Simulation summary

formula & space group & functional & remark & CdV$_2$O$_6$–CdNb$_2$O$_6$ mixing energy (Amm2 endmembers as reference) [meV/atom] \\
\hline
CdNbVO$_6$ & No. 38 & SCAN & doubtful: it includes the strain energy of another functional's geometry & 3.645 \\